{"compound": "tungsten rhenium sulfide W₃ReS₈", "space_group": "P6̄m2", "system": "external pressure of 4.5 GPa", "method": "rVV10", "density of states within about 0.4 eV of the Fermi energy [states/eV per atom]": 0.253}